DFT results

heavily fluorine-doped SnO2 (P42/mnm) with 1.56% oxygen-site substitution (8.6×10²⁰ cm⁻³), periodic neutral impurities, r2SCAN lattice of the undoped host, spin-orbit coupling neglected by r²SCAN (remark: not checked against measurements) => doped-to-undoped band velocity ratio at the Fermi surface, corrected for supercell band folding 1, fraction of spectral weight remaining in the unfolded band at the Fermi surface (FS) 98 %, relative F weight in the band's Fermi-surface states 0.5 %, projected weight of the undoped band on the atom to be replaced, at the Fermi surface 0.7 %
BaZn2 in C2/c, monoclinic, r2SCAN-optimized geometry, lattice parameters a > b > c by LAK + Boltzmann transport with a constant mean free path (remark: not checked against measurements; in the main functional it relaxed into a higher symmetry) => three-axis-averaged transverse orbital Δρ/ρ(0) at Bℓ = 100 T nm (ℓ the mean free path) 3.7 %, three-axis-averaged transverse orbital Δρ/ρ(0) at Bℓ = 1000 T nm (ℓ the mean free path) 84 %, orbital Δρ/ρ (B ∥ I, three-axis average, Bℓ = 100 T nm) 1.9 %, orbital Δρ/ρ (B ∥ I, three-axis average, Bℓ = 1000 T nm) 25 %
Cu in Fm-3m, Ag-F pair (Ag on Cu's site and F on Cu's site), 108-site supercell, 2.80 Å apart, on lattice sites 2.53 Å apart, sharing no host neighbours by r²SCAN => d_min(F-Cu) 2.22 Å, displacement of F from the ideal lattice site 0.40 Å
Si(111), with one H on each top Si atom, etch step (*Si)3Si• + Cl2(g) → (*Si)3SiCl + Cl(g) (the dangling bond taking Cl from Cl2), 1.15 nm² cell by RPBE//r2SCAN+rVV10 (remark: not checked against measurements; other bonds change too; without the halogen atom's spin-orbit coupling) => energy of reaction for infinitely separated reactants and products -1.32 eV, reaction energy ΔEr (free reactants to adsorbed products, desorption excluded) -2.46 eV
GeAsSe in Pnna, orthorhombic, N in an interstitial position by r2SCAN+rVV10 with HSE06 band edges (remark: a lower state may be missing) => transition level ε(0/+) measured from the VBM 0.64 eV, transition level ε(0/+) measured down from the CBM 1.63 eV, transition level ε(-/0) measured from the VBM 1.47 eV, transition level ε(-/0) measured down from the CBM 0.80 eV
gaseous CH2OH⁻, singlet, anion of: hydroxymethyl radical by ωB97X-D3(BJ) (remark: the ion is at best metastable) => R_C–H 1.110 Å, R_C–O 1.506 Å, R_O–H 0.954 Å
single Mo adatom on Mo(110) with the in-plane lattice compressed by 3% in both directions by transition-state theory on RPBE with r2SCAN+rVV10's prefactor (remark: not checked against measurements) => single-path hopping rate in the most favourable direction at 25 °C 710 s⁻¹, single-path hopping rate in the most favourable direction at 100 °C 57000 s⁻¹, single-path hopping rate in the most favourable direction at 250 °C 8.5e+06 s⁻¹, single-path hopping rate in the most favourable direction at 400 °C 1.4e+08 s⁻¹
zinc blende GaN with Nd on 16.7% of the cation sites, stress-free, one quasi-random Ga40Nd8N48 cell by r2SCAN+rVV10 (remark: not checked against measurements) => energy relative to the wurtzite phase 42.9 meV per formula unit
wurtzite beryllia in P6_3mc, hexagonal, Mo-on-Be substitution by HSE06 => photoluminescence linewidth at 300 K for recombination of a valence-band hole with the defect in charge state 0 0.82 eV
cubic diamond (carbon), O–vacancy pair, charge 0, spin 1, about C3v symmetry, nucleus: C with 4 C at 1.53 to 1.55 Å, 2.44 Å from the atom with the most spin, mean of 3 alike by HSE06 => isotropic ¹³C hyperfine coupling constant 13.4 MHz, anisotropic ¹³C HFC A_aniso (A∥ = A_iso + 2A_aniso) 1.80 MHz, Voronoi atomic spin population ρ 0.027 electrons, s contribution to the site's PAW-sphere spin magnetisation 0.004 electrons, l = 1 component of the spin population in the atom's PAW sphere 0.017 electrons
vacuum-separated ZrO2 (100) slab containing 6 cation layers and constructed from the monoclinic structure (space group P21/c), with 1 adsorbed H2O per face in a 28 Å² surface unit cell by LDA on r2SCAN+rVV10 geometries (remark: the same calculation in r2SCAN+rVV10 missed its lab check) => surface energy γ (mean of both faces, relative to the crystal and free H2O at 0 K) 0.63 J/m², energy of adsorption on the initially bare film, per H2O (negative when energetically favoured) -2.046 eV
amorphous SiO2 with 4.1 OH per nm², reaction OH* + imidazole → N2C3H3* + H2O, 1.45 nm² cell by optB88-vdW//r2SCAN+rVV10 (remark: not checked against measurements; one patch of a glass that a learned potential made; the reference surface relaxed to a lower form; the slab has a lower form) => ΔE_rxn (separated reactants → adsorbed products) 0.40 eV, reaction energy including product desorption, relative to the separated reactants 0.68 eV, annealed-surface reaction energy, separated reactants to separated products 0.44 eV, energy cost of desorbing the volatile by-product 0.29 eV
F_O defect in a-In-Ga-O (In/Ga = 1/2), oxygen position formerly bound to gallium (1.78 Å) and indium (2.05, 2.12 Å), electron chemical potential at the CBM, atomic references ½F2 and ½O2 by HISS (remark: a learned potential made the glass; not checked against measurements; one site in one model) => defect formation energy, q = +1 -0.09 eV
ZnCl2 adsorbed on hydroxylated α-Al2O3(0001), with 15.3 bridging OH per nm², coverage 0.73 per nm², intact by r2SCAN+rVV10 => net atoms-in-molecules (Bader) charge on the adsorbate -0.09 e, vacuum energy level shift on adsorption 1.51 eV
the reaction CoH(PF3)4* → CoH(PF3)3* + PF3* on Si-terminated CoSi2(111) by rev-vdW-DF2 (remark: this method missed its lab check) => reaction barrier measured from the adsorbed reactant 1.64 eV, ETS relative to the gas-phase reactant 1.09 eV
H-covered Si(001)-2×1, strained by −1.5% in its plane, neutral Sn atom on Si's site, 2.29 nm² cell by HSE06-D3(BJ)//r2SCAN+rVV10 (remark: its k-points omit Γ, so the gap may be too wide) => calculated gap of the thin slab with its surface states (with Sn in the sixth atomic layer) 1.69 eV, highest occupied level of the slab (with Sn in the sixth atomic layer, relative to vacuum) -5.20 eV, lowest unoccupied level of the slab (with Sn in the sixth atomic layer, relative to vacuum) -3.52 eV, calculated gap of the thin slab with its surface states (with Sn in the ninth atomic layer) 1.68 eV, highest occupied level of the slab (with Sn in the ninth atomic layer, relative to vacuum) -5.20 eV, lowest unoccupied level of the slab (with Sn in the ninth atomic layer, relative to vacuum) -3.52 eV